Simulation summary

| Compound | Symmetry | Case | Theory | Remark | Result |
|---|---|---|---|---|---|
| clean Ru(0001) | - | reaction C6H15O3Si* + H2 → Si(nPr)(OMe)3 + H* at a full inhibitor layer of trimethoxy(propyl)silane (bound by Si(nPr)(OMe)3 → SiC6H15O3* + ½ H2; 1.9 per nm²), 1.57 nm² surface unit cell | r2SCAN+rVV10 | the reference surface relaxed to a lower form | Bader charge of the reacting C atom at the transition state -0.96 e |
| wurtzite-type AlN with zinc substituted on 16.7% and tantalum on 8.33% of the cation sites | - | unstressed, disorder represented by a single Al36Zn8Ta4N48 quasirandom cell | r2SCAN+rVV10 | the same calculation in HSE06 missed its lab check | calculated Eg (counting any defect levels) 1.8 eV |
| InGaZnO4 (R3m) with Si on 6.25% of the Ga sites (7.7×10²⁰ cm⁻³) | - | crystal with Ga and Zn in separate layers, periodic array of neutral dopants, at the undoped r2SCAN lattice | r2SCAN meta-GGA | not checked against measurements | mean lattice strain Δa/a on cell relaxation -0.040 %; eigenstrain along the c axis -0.123 %; fractional change in lattice spacing normal to c if the supercell were relaxed 0.001 %; linear lattice strain per unit dopant concentration -0.53 Å³; calculated bandgap shift caused solely by the dopants' lattice strain 0.007 eV |
| slab model of the orthorhombic Pca21 HfO2 (111) surface (free-standing, 5 cation layers) | - | c-axis polarization, 4 H2O added to each side of the slab, in-plane cell area 45 Å² | r2SCAN+rVV10 | not checked against measurements | mean cation q_Bader (cation layer 1 from the +P face) 2.66 e; mean cation q_Bader (cation layer 2 from the +P face) 2.66 e; mean cation q_Bader (cation layer 3 from the +P face) 2.66 e; mean cation q_Bader (cation layer 4 from the +P face) 2.67 e; mean cation q_Bader (cation layer 5 from the +P face) 2.67 e |
| Ag_Al in Al3Ti(110) (Al-terminated, top-plane site) | - | - | rev-vdW-DF2 | - | height of the silver atom over the uppermost atoms of the pristine surface 0.14 Å; off-center displacement of Ag 0.14 Å; distance between Ag and the closest Al atom 2.69 Å; distance between Ag and the closest Ti atom 2.95 Å; Bader charge on Ag -0.93 e; maximum relaxation distance of any host atom 0.05 Å |
| clean Cu(111) | - | ordered monolayer of the alcohol C4H10O (R-OH → RO* + ½ H2, R = butyl) | rev-vdW-DF2 | not checked against measurements; a small difference, which magnifies errors | ΔE_rxn per additional molecule for a coverage change from 3.64 to 4.55 nm⁻² (exothermic if negative) -0.3 eV; ΔE_rxn per additional molecule for a coverage change from 4.55 to 5.21 nm⁻² (exothermic if negative) 0.0 eV |
| gas-phase reaction Sc(iPr-amd)3 + H2O → Sc(OH)(iPr-amd)2 + HiPr-amd | - | iPr-amd: N,N'-diisopropylacetamidinato | transition-state theory on ωB97M(2)//ωB97M-V | not checked against measurements; the saddle lies below the separated products; the reactants first form a complex; the barrier from the reactants' complex may be much higher | log10 of the pseudo-first-order rate constant in s⁻¹ at 100 Pa of co-reactant and 200 °C 1.7; log10 of the pseudo-first-order rate constant in s⁻¹ at 100 Pa of co-reactant and 300 °C 1.7; log10 of the pseudo-first-order rate constant in s⁻¹ at 100 Pa of co-reactant and 400 °C 1.6 |
| P21/c monoclinic phase of HfO2 with Mg dopants at 3.12% of cation sites and charge-neutralizing O vacancies at 1.56% of sites | - | in-plane lattice fixed to the polar phase's (111) plane at +1% biaxial strain, most stable orientation of this phase, one Hf31MgO63 special quasirandom structure | r2SCAN meta-GGA | not checked against measurements | relative energy with respect to the ferroelectric Pca2_1 film 22.2 meV per formula unit |
| CrB-type HfAl | Cmcm | r2SCAN structure, axes a < c < b | HSE06 + Boltzmann transport with a constant mean free path | the same calculation in r2SCAN missed its lab check; so anisotropic that a polycrystal's value can lie far from the mean | weak-field ordinary Hall coefficient at 295 K with the magnetic field along the a axis 13.2 ×10⁻¹⁰ m³/C; ordinary Hall coefficient R0 at 295 K in a weak field parallel to b (negative for electron-like carriers) 1.18 ×10⁻¹⁰ m³/C; ordinary Hall resistivity per unit field ρH/B at 295 K for weak B along c (negative for electron-like conduction) 1.83 ×10⁻¹⁰ m³/C; directional mean of the ordinary Hall coefficient for ωcτ ≪ 1 at 295 K (RH < 0 for electrons) 5.42 ×10⁻¹⁰ m³/C |
| SiOCH model surface of methylated a-SiO2 (2.8 Si-CH3/nm², 1.4 OH/nm²) | - | reaction O-H* + Ru(cymene)(chd) → O-Ru(cymene)(chd·H)* (Ru(cymene)(chd) = (1,3-cyclohexadiene)(p-cymene)ruthenium) at a full inhibitor layer of bis(dimethylamino)dimethylsilane (bound by SiMe2(NMe2)2 + H* → SiC4H12N* + C2H7N; 0.7 per nm²), 1.45 nm² surface unit cell | HSE06-D3(BJ)//r2SCAN+rVV10 | not checked against measurements; one patch of a glass that a learned potential made; the slab may have a lower form | E(adsorbed products) − E(separated reactants) -0.41 eV |
| tetragonal P42/nmc Hf0.5Zr0.5O2 with Ce substituting 6.25% of the cations | - | in-plane lattice fixed to the polar phase's (001) plane at -3% biaxial strain, most stable orientation of this phase, one Hf15Zr15Ce2O64 special quasirandom structure | DFT (PBEsol) | the same calculation in r2SCAN+rVV10 missed its lab check | relative energy with respect to the ferroelectric Pca2_1 film 1.4 meV per formula unit |
| reaction of adsorbed CH with adsorbed O to form adsorbed OH and adsorbed C on Pt(111) | - | - | r2SCAN+rVV10//rev-vdW-DF2 | the same calculation in rev-vdW-DF2 missed its lab check | Ea relative to separately adsorbed reactants 2.14 eV |
| CH3CHCH2 on Al/Sc-terminated Al3Sc(111) | - | - | rev-vdW-DF2 | - | shortest C–Al bond length between adsorbate and surface 2.13 Å; shortest C–Sc bond length between adsorbate and surface 2.33 Å; shortest H–Sc bond length between adsorbate and surface 2.10 Å; longest C-H bond length in the adsorbate 1.13 Å; d_C–C of the adsorbed species 1.53 Å |
| amorphous In-Ga-Zn-O (In:Ga:Zn = 4:1:1) | - | In atom (bonded to 6 O at 2.06 to 2.42 Å), quenched structure 4, no defects | LAK on r2SCAN geometries | such values missed their lab check, which had only other elements; a learned potential made the glass | indium-115 quadrupolar coupling C_Q -328 MHz |
| amorphous In-Ga-Zn oxide (In:Ga:Zn = 3:2:1) | - | O atom (neighbours Ga at 1.92 Å (which has 3 O), In at 2.13 Å (6 O), In at 2.16 Å (5 O); 3.0 Å from the defect) at an O vacancy (charge 0; the missing O was bonded to 3 In and 1 Ga; nearest metals Ga at 1.4 Å, In at 1.8 Å, In at 2.3 Å, In at 2.9 Å and Ga at 3.7 Å) | r2SCAN meta-GGA | such values missed their lab check; a learned potential made the glass; the structure isn't a minimum in HSE06 | oxygen-17 quadrupolar coupling C_Q 2.66 MHz; ηQ 0.73 |
| near-interface V_N, Si3N4 on the polar faces of GaN | - | depth 1.4 Å in GaN, interface 1 = Ga-polar (0001) GaN meeting Si3N4, 4 Ga nearest neighbours | TASK | one site in one model; the same calculation in HSE06 missed its lab check | effective U for charge state +2 -0.24 eV; effective U for charge state +1 2.81 eV; effective U for charge state 0 0.19 eV |
| T2-V5SiB2 | - | r2SCAN-relaxed structure | r2SCAN meta-GGA | - | a-axis ρ₀λ figure of merit in the constant-mean-free-path approximation 17.8 ×10⁻¹⁶ Ω m²; resistivity–mean free path product for transport along c, constant-λ approximation 15.2 ×10⁻¹⁶ Ω m²; ρ0λ from the directionally averaged conductivity in the constant-mean-free-path approximation 16.8 ×10⁻¹⁶ Ω m² |
| reaction Mo((CH3)3CN)2Cl2* + Zn(C2H5)* → Mo((CH3)3CN)2Cl* + Zn(C2H5)Cl* on Mo(110) | - | - | optB88-vdW//rev-vdW-DF2 | the same calculation in rev-vdW-DF2 missed its lab check; the barrier may be far too high, as the path may not begin at the reactant's lowest pose; only an estimate, as no saddle converged; a reactant or product has no intact minimum | Ea relative to separately adsorbed reactants 0.79 eV |
| zinc blende Al0.75Sc0.25N with Ti on 18.8% of the cation sites and compensating vacancies on 6.25% of the cation sites | - | stress-free, one quasi-random Al24Sc12Ti9N48 cell | r2SCAN meta-GGA | not checked against measurements | lattice parameter a 4.542 Å |
| gaseous Se(OH) | - | name: hydroxoselenium | binary-encounter-Bethe (BEB) theory on Hartree-Fock orbitals with an ωB97M-V threshold | not checked against measurements | rate coefficient for ionization by electron impact (Maxwell–Boltzmann distribution, k_BT_e = 2 eV) 2.5e-16 m³/s; rate coefficient for ionization by electron impact (Maxwell–Boltzmann distribution, k_BT_e = 3 eV) 1.7e-15 m³/s; rate coefficient for ionization by electron impact (Maxwell–Boltzmann distribution, k_BT_e = 5 eV) 9.6e-15 m³/s; rate coefficient for ionization by electron impact (Maxwell–Boltzmann distribution, k_BT_e = 10 eV) 4.4e-14 m³/s |
| slab model of the orthorhombic Pca21 Hf0.5Zr0.5O2 (001) surface (free-standing, 6 cation layers) | - | polar axis c, Hf and Zr in alternate planes, 1×2 cell, with 2 × (OH⁻ added on the positive face and H⁺ added on the negative face), doped with 2 Y for Hf and 1 O vacancy per 53 Å² cell, dopants in the middle layers | LDA on r2SCAN+rVV10 geometries | not checked against measurements; the doped film is only metastable; includes a lasting rearrangement of the host; sensitive to the arrangement of H; its sign can depend on which middle layer the dopants took | dopant-induced shift in the vacuum-level step ΔE_vac (P+ surface minus P− surface) -0.73 eV |
| an O vacancy holding one H in amorphous InGaZnO4 | - | mean over 5 sites with 2 Ga + 1 Zn around the site, Fermi level at the conduction band minimum, against ½O2 and ½H2 | HSE06 hybrid DFT | a learned potential made the glass; not checked against measurements; some of its traps are shallow in r2SCAN, and may ionise in a larger cell | defect formation energy E^f[X^q] for q = -1 4.59 eV |
| free pair of neutral tellurium and rhenium atoms | - | lowest state found, referenced to the free atoms | scalar-relativistic r2SCAN | not checked against measurements | interatomic potential energy U(r) at r = 0.9 Å 481.7 eV; interatomic potential energy U(r) at r = 1 Å 307.0 eV |
| TaCl5 adsorbed on a free monolayer of MoS2, with one top S in 16 missing | - | coverage 0.72 per nm², intact | ωB97M-V//r2SCAN+rVV10 | not checked against measurements | Ead (negative values indicate attraction to the surface) -0.72 eV |
| a stack of pseudomorphic Ge on Si0.25Ge0.75(001) | - | interface 1 | TASK | the same calculation in HSE06 missed its lab check | valence band offset (VBM of Ge less that of Si0.25Ge0.75) 0.23 eV |
| fcc-Cu(111)/rs-TiN(001)/fcc-Cu(111) with a 4-atomic-layer TiN film | - | layers given from bottom to top, coincidence supercell of 5:3:5 surface cells, strain ≤ 2.3%, close-packed directions rotated by 14° then 14° from one crystal to the next, leads in twin orientation | r2SCAN meta-GGA | an idealized interface | interlayer distance from the TiN to the overlying Cu 2.40 Å; smallest nitrogen-copper distance between the TiN and the upper Cu 2.14 Å; smallest titanium-copper distance between the TiN and the upper Cu 2.62 Å |
| Si in place of one Ir atom 3.5 Å below the Si-terminated IrSi(011) surface | - | axes b < a < c | RPBE on rescaled rev-vdW-DF2 geometries | the same calculation in rev-vdW-DF2 missed its lab check on pure metals; a whole plane shifted sideways, so it may depend on the slab's size | energy to replace one iridium atom with silicon using the elemental solids as reservoirs 1.36 eV |
| β-Ga2O3 | C2/m | interstitial Li | r2SCAN with HSE06 band edges | a lower state may be missing | highest thermodynamically stable charge state 1 e; lower end of the stable charge-state range 0.00 e |
| α-gallium mononitride | - | Fe at the Ga position (Fe_Ga), charge 0, spin 5/2, about C3v symmetry, nucleus: Ga with 4 N at 1.94 to 1.95 Å, 3.19 Å from the atom with the most spin, mean of 6 alike | r2SCAN on HSE06 geometries | the isotropic part lacks core polarization; in a test radical the isotropic part was over 25% off the all-electron value | Fermi contact term for ⁶⁹Ga 7.32 MHz; anisotropic part (A∥ − a_iso)/2 of the ⁶⁹Ga hyperfine interaction 1.00 MHz |
| the gas-phase dissociative ionization e⁻ + SiH3Et → SiH3⁺ + C2H5 + 2 e⁻ | - | - | B2GP-PLYP-D3(BJ)//ωB97X-D3(BJ) | not checked against measurements | thermochemical reaction threshold ΔE(0 K) 11.53 eV |
| gaseous SiMe2F2 | - | name: difluorodimethylsilane | r2SCAN-D4//ωB97X-D3(BJ) | not checked against measurements | vertical ionisation energy (VIE) 10.92 eV; AIE 10.27 eV |
| Na2In | C2221, orthorhombic | DFT-r2SCAN optimised structure, a0 < c0 < b0 | r2SCAN + Boltzmann transport with a constant relaxation time | this method missed its lab check on Hall coefficients for a constant mean free path; its Fermi surface is small, so slight doping could change this greatly | weak-field ordinary Hall coefficient at 295 K with the magnetic field along the a axis -184 ×10⁻¹⁰ m³/C; ordinary Hall coefficient R0 at 295 K in a weak field parallel to b (negative for electron-like carriers) -366 ×10⁻¹⁰ m³/C; ordinary Hall resistivity per unit field ρH/B at 295 K for weak B along c (negative for electron-like conduction) -542 ×10⁻¹⁰ m³/C; directional mean of the ordinary Hall coefficient for ωcτ ≪ 1 at 295 K (RH < 0 for electrons) -364 ×10⁻¹⁰ m³/C |